First-principles data

Within DFT (PBEsol), Fe3Co2Ni in P-3m1 is found to have a density of states within about 0.2 eV of the Fermi level of 1.222 states/eV per atom, a spin polarisation near the Fermi level of -76.74 % and a largest spin moment on one atom of 2.660 μB.

L12 Ni3Sn was studied in DFT-LDA, where its density of states within about 0.2 eV of the Fermi level equals 0.650 states/eV per atom and its mean Fermi velocity equals 1.596 10⁵ m/s.

Within DFT (r2SCAN), Fe3Ge in Fm-3m (spin-unpolarized) is found to have a density of states within about 0.2 eV of the Fermi level of 1.611 states/eV per atom, a mean Fermi velocity of 0.859 10⁵ m/s and an energy relative to the ferromagnetic start of 776.5 meV per Fe atom.

Within hybrid DFT (HSE06), La6Co2Pt in P-31m is found to have a density of states within about 0.2 eV of the Fermi level of 0.656 states/eV per atom.

Hf4Mn in Ibam (+1% biaxial (001) strain at constant perpendicular cell length) was studied in DFT (r2SCAN), where its density of states within about 0.2 eV of the Fermi level equals 1.023 states/eV per atom, its spin polarisation near the Fermi level equals -4.79 % and its largest spin moment on one atom equals 1.876 μB.

YGe2 in P6/mmm was studied in DFT-LDA, where its density of states within about 0.2 eV of the Fermi level equals 0.478 states/eV per atom and its mean Fermi velocity equals 6.729 10⁵ m/s.

Within DFT (r2SCAN), Sc2PtAl4Pb2 in I4/mmm (using the Sc2PtAl4Ge2 cell parameters) is found to have a density of states within about 0.2 eV of the Fermi level of 0.290 states/eV per atom.

Cu2Co3PtAl2 in Pmmm was studied in HISS, where its density of states within about 0.2 eV of the Fermi level equals 0.297 states/eV per atom, its spin polarisation near the Fermi level equals -10.98 % and its largest spin moment on one atom equals 1.878 μB.

Within optB88-vdW, Pt4Ni5 in I4/mmm is found to have a density of states within about 0.2 eV of the Fermi level of 1.649 states/eV per atom, a spin polarisation near the Fermi level of -51.97 % and a largest spin moment on one atom of 0.710 μB.

Mo4Ag in I4/m was studied in DFT (PBEsol), where its density of states within about 0.2 eV of the Fermi level equals 0.925 states/eV per atom, its shear modulus (Hill average) equals 68.39 GPa, its Young's modulus (Hill average) equals 187.0 GPa, its elastic constant C11 equals 326.4 GPa, its elastic constant C12 equals 169.1 GPa and its elastic constant C13 equals 195.7 GPa.

W8Pt in I4/mmm was studied in hybrid DFT (HSE06), where its density of states within about 0.2 eV of the Fermi level equals 0.556 states/eV per atom.

Within DFT (PBEsol), RuCuAl in Imma is found to have a density of states within about 0.2 eV of the Fermi level of 0.835 states/eV per atom, a spin polarisation near the Fermi level of -15.50 % and a largest spin moment on one atom of 0.432 μB.

FeCoZn in P6_3/mmc was studied in DFT (PBEsol), where its density of states within about 0.2 eV of the Fermi level equals 0.896 states/eV per atom, its spin polarisation near the Fermi level equals -50.92 % and its largest spin moment on one atom equals 2.476 μB.

V5Se4 in I4/m (+1.5% biaxial strain in the (001) plane) was studied in MVS (remark: doubtful: the average over energy may be far from the value at the Fermi level itself, and can even change the other way), where its density of states within about 0.2 eV of the Fermi level equals 0.721 states/eV per atom.

Within DFT (PBEsol), PtNi2Ge4 in R-3m (-1.2% biaxial strain in the (0001) plane) is found to have a density of states within about 0.2 eV of the Fermi level of 0.343 states/eV per atom, an energy relative to the unstrained cell of 4.005 meV/atom and a mean in-plane stress, positive in tension of -3.438 GPa.

TaV2Si6 in C222 ((001) in-plane biaxial strain of +3%) was studied in DFT-LDA, where its density of states within about 0.2 eV of the Fermi level equals 0.455 states/eV per atom.